| Crystal | Theory | I-H bond length in the transition state (breaking bond) [Å] | H-O separation at the saddle point for the nascent bond [Å] | Magnitude of the TS imaginary frequency with the slab atoms held fixed [cm⁻¹] | Transition-state net Bader charge of the adsorbate [e] | ZPE correction to Ea,fwd [eV] |
|---|---|---|---|---|---|---|
| the reaction HI* + O* → OH* + I* on Al/Cu-terminated θ-CuAl2(101) | rev-vdW-DF2 | 1.73 | 1.55 | 89 | -1.77 | -0.01 |